bare monoclinic ZrO2(-111), N atom (bonded to H and 2 C, and to Zr of the surface) of intact adsorbed HNMe2, coverage 0.75 per nm² by r²SCAN+rVV10 → interatomic distance between bonded N and H atoms 1.02 Å, interatomic distance between bonded N and C atoms 1.47 Å, N–Zr bond length to the surface 2.40 Å, z coordinate relative to the highest non-hydrogen atom of the slab without adsorbate 1.2 Å
NH2/NH-terminated β-Si3N4(0001) with 6.0 NH2 nm⁻² and 6.0 NH nm⁻², surface N atom (bonded to H and Si, and to Zr of the adsorbate; accepting an H bond from N; 0.1 Å above the adsorbate-free surface's top heavy atom) beside the adsorbed product of the step N-Zr(NEtMe)3* + NH3 → N-Zr(NH2)(NEtMe)2* + HNEtMe (earlier: Zr(NEtMe)4 binds at N-H and loses NEtMe as HNEtMe), at a coverage of 0.67/nm² by r²SCAN+rVV10 (remark: the product may have lower forms) → interatomic distance between bonded N and H atoms 1.01 Å, interatomic distance between bonded N and Si atoms 1.70 Å, d(N–Zr_ads) 2.15 Å, accepted H-bond length (H···acceptor, N donor) 2.24 Å